DFT results

polar orthorhombic (Pca21) Hf0.5Zr0.5O2 with Gd on 6.25% of the cation sites and compensating vacancies on 1.56% of the O sites, biaxially strained (+3%) (111) film, one Hf15Zr15Gd2O63 special quasi-random supercell, monodomain state, direction 1 the long axis and direction 3 the polar axis, with P measured from fluorite
functional: DFT (LDA)
remark: not checked against measurements
elastic stiffness coefficient c11 (Voigt notation): 291 GPa
elastic stiffness coefficient c22 (Voigt notation): 357 GPa
elastic stiffness coefficient c33 (Voigt notation): 358 GPa
elastic stiffness coefficient c23 (Voigt notation): 106 GPa
elastic stiffness coefficient c13 (Voigt notation): 83 GPa
elastic stiffness coefficient c12 (Voigt notation): 100 GPa

wurtzite AlN with In on 33.3% of the cation sites, (0001) film at +1% biaxial strain, one quasi-random Al32In16N48 cell, single domain
functional: DFT-PBEsol
remark: not checked against measurements
elastic stiffness coefficient c11 (Voigt notation): 294 GPa
elastic stiffness coefficient c12 (Voigt notation): 113 GPa
elastic stiffness coefficient c13 (Voigt notation): 99 GPa
elastic stiffness coefficient c33 (Voigt notation): 293 GPa
elastic stiffness coefficient c44 (Voigt notation): 84 GPa

Gd-doped wurtzite Al0.75Sc0.25N with Gd on 12.5% of cation sites, single-domain, fully relaxed Al30Sc12Gd6N48 supercell, one special quasi-random structure
functional: DFT-HSE06
remark: not checked against measurements
elastic stiffness coefficient c11 (Voigt notation): 272 GPa
elastic stiffness coefficient c12 (Voigt notation): 141 GPa
elastic stiffness coefficient c13 (Voigt notation): 125 GPa
elastic stiffness coefficient c33 (Voigt notation): 208 GPa
elastic stiffness coefficient c44 (Voigt notation): 93 GPa

wurtzite ZnO with Mg on 33.3% of the cation sites, (0001) film at +3% biaxial strain, one quasi-random Zn32Mg16O48 cell, single domain
functional: DFT-PBEsol
remark: not checked against measurements
elastic stiffness coefficient c11 (Voigt notation): 187 GPa
elastic stiffness coefficient c12 (Voigt notation): 102 GPa
elastic stiffness coefficient c13 (Voigt notation): 98 GPa
elastic stiffness coefficient c33 (Voigt notation): 118 GPa
elastic stiffness coefficient c44 (Voigt notation): 49 GPa

polar orthorhombic (Pca21) HfO2 with Cd on 3.12% of the cation sites and compensating vacancies on 1.56% of the O sites, fully relaxed, one Hf31CdO63 special quasirandom structure (SQS), single-domain, x_1 along the long axis and x_3 along P, with P referenced to fluorite
functional: DFT-PBEsol
remark: not checked against measurements
elastic stiffness coefficient c11 (Voigt notation): 377 GPa
elastic stiffness coefficient c22 (Voigt notation): 379 GPa
elastic stiffness coefficient c33 (Voigt notation): 379 GPa
elastic stiffness coefficient c23 (Voigt notation): 129 GPa
elastic stiffness coefficient c13 (Voigt notation): 120 GPa
elastic stiffness coefficient c12 (Voigt notation): 149 GPa

polar orthorhombic (Pca21) ZrO2 with K on 6.25% of the cation sites and compensating vacancies on 4.69% of the O sites, stress-free, one quasi-random Zr30K2O61 cell, single domain, axis 1 the long one and 3 along the polarization as counted from fluorite
functional: DFT-r2SCAN
remark: not checked against measurements; a more distorted form of the stress-free polar phase is lower
elastic stiffness coefficient c11 (Voigt notation): 320 GPa
elastic stiffness coefficient c22 (Voigt notation): 311 GPa
elastic stiffness coefficient c33 (Voigt notation): 321 GPa
elastic stiffness coefficient c23 (Voigt notation): 109 GPa
elastic stiffness coefficient c13 (Voigt notation): 99 GPa
elastic stiffness coefficient c12 (Voigt notation): 122 GPa

polar orthorhombic (Pca21) Hf0.5Zr0.5O2 with Ga on 6.25% of the cation sites and compensating vacancies on 1.56% of the O sites, biaxially strained (+2%) (001) film, one Hf15Zr15Ga2O63 special quasi-random supercell, monodomain state, direction 1 the long axis and direction 3 the polar axis, with P measured from fluorite
functional: DFT (LDA)
remark: not checked against measurements
elastic stiffness coefficient c11 (Voigt notation): 280 GPa
elastic stiffness coefficient c22 (Voigt notation): 364 GPa
elastic stiffness coefficient c33 (Voigt notation): 361 GPa
elastic stiffness coefficient c23 (Voigt notation): 122 GPa
elastic stiffness coefficient c13 (Voigt notation): 97 GPa
elastic stiffness coefficient c12 (Voigt notation): 92 GPa

wurtzite AlN alloyed with Ca and Si at 16.7% and 16.7% of the cation sites, respectively, (0001) film, +3% epitaxial strain, one Al32Ca8Si8N48 SQS supercell, single-domain state
functional: DFT-PBEsol
remark: not checked against measurements
elastic stiffness coefficient c11 (Voigt notation): 250 GPa
elastic stiffness coefficient c12 (Voigt notation): 92 GPa
elastic stiffness coefficient c13 (Voigt notation): 97 GPa
elastic stiffness coefficient c33 (Voigt notation): 225 GPa
elastic stiffness coefficient c44 (Voigt notation): 96 GPa

wurtzite-type Al0.67Sc0.33N doped with silicon on 4.17% of the cation sites and carbon on 4.17% of the anion sites, single-domain, fully relaxed Al30Sc16Si2C2N46 supercell, one special quasi-random structure
functional: r2SCAN+rVV10
remark: not checked against measurements
elastic stiffness coefficient c11 (Voigt notation): 315 GPa
elastic stiffness coefficient c12 (Voigt notation): 154 GPa
elastic stiffness coefficient c13 (Voigt notation): 131 GPa
elastic stiffness coefficient c33 (Voigt notation): 219 GPa
elastic stiffness coefficient c44 (Voigt notation): 105 GPa

La–Al co-doped polar o-phase ZrO2 (Pca2_1) with La on 3.12% and Al on 3.12% of cation sites, compensated by vacancies on 1.56% of O sites, fully relaxed, one Zr30LaAlO63 special quasirandom structure (SQS), single-domain, x_1 along the long axis and x_3 along P, with P referenced to fluorite
functional: DFT-HSE06
remark: not checked against measurements
elastic stiffness coefficient c11 (Voigt notation): 335 GPa
elastic stiffness coefficient c22 (Voigt notation): 358 GPa
elastic stiffness coefficient c33 (Voigt notation): 359 GPa
elastic stiffness coefficient c23 (Voigt notation): 115 GPa
elastic stiffness coefficient c13 (Voigt notation): 95 GPa
elastic stiffness coefficient c12 (Voigt notation): 124 GPa

HfO2:Ti (Pca2₁, Ti on 6.25% of cation sites), biaxially strained (0%) (111) film, one Hf30Ti2O64 special quasi-random supercell, monodomain state, direction 1 the long axis and direction 3 the polar axis, with P measured from fluorite
functional: DFT-PBEsol
remark: not checked against measurements
elastic stiffness coefficient c11 (Voigt notation): 363 GPa
elastic stiffness coefficient c22 (Voigt notation): 390 GPa
elastic stiffness coefficient c33 (Voigt notation): 382 GPa
elastic stiffness coefficient c23 (Voigt notation): 124 GPa
elastic stiffness coefficient c13 (Voigt notation): 104 GPa
elastic stiffness coefficient c12 (Voigt notation): 137 GPa

Gd-doped wurtzite AlN with Gd on 8.33% of cation sites, single-domain, fully relaxed Al44Gd4N48 supercell, one special quasi-random structure
functional: r2SCAN+rVV10
remark: not checked against measurements
elastic stiffness coefficient c11 (Voigt notation): 354 GPa
elastic stiffness coefficient c12 (Voigt notation): 140 GPa
elastic stiffness coefficient c13 (Voigt notation): 114 GPa
elastic stiffness coefficient c33 (Voigt notation): 334 GPa
elastic stiffness coefficient c44 (Voigt notation): 107 GPa